Hf3O8Zr (I-42m, #121), (001) biaxial strain, ε = +1%; r2SCAN (remark: without LO-TO splitting); highest Γ-point phonon frequency 700 cm^-1
Cd6ZnS3Te4 (R3m); Stillinger-Weber (force field) (remark: without LO-TO splitting); highest Γ-point phonon frequency 353 cm^-1
GeO4Si (P-421m, #113), (001) biaxial strain, ε = +0.8%; PBEsol; me* 0.33 mₑ
CaCu4Y (F-43m, #216); PBEsol; E_f -0.11 eV per atom
Cu2Fe4TaTi5 (I4/mmm, #139); PBEsol; mean atomic volume 13.2 Å^3/atom
C16Co3CrNO14 (P21/m, #11), at 4 GPa; DD-RSH-CAM; calculated band gap 4.67 eV
Ca2NbO3 (C2/m, #12); MS1 (remark: doubtful: a missing or small moment may come from starting with too little spin, or none); electronic density of states near the Fermi level (within about 0.4 eV) 0.417 states/eV per atom
BGa2Sb3As6 (P3m1); LDA (remark: doubtful: it includes the strain energy of another functional's geometry); E_f 0.16 eV per atom
Au4Nb (I4/m, #87); PBEsol; electronic density of states near the Fermi level (within about 0.2 eV) 0.919 states/eV per atom; GH 31.85 GPa; E_Hill 90.51 GPa; single-crystal elastic constant C11 224.1 GPa; single-crystal elastic constant C12 176.4 GPa; single-crystal elastic constant C13 173.6 GPa
FeAg9Zn2 (P4/mmm); PBEsol; E_f 0.09 eV per atom
Mo2VSi2 (P4/mbm), +2.4% biaxial strain in the (001) plane, other dimensions held; LDA; electronic density of states near the Fermi level (within about 0.2 eV) 0.904 states/eV per atom
Al3Se2S (P3m1), at 3 GPa; rev-vdW-DF2; bulk modulus 53 GPa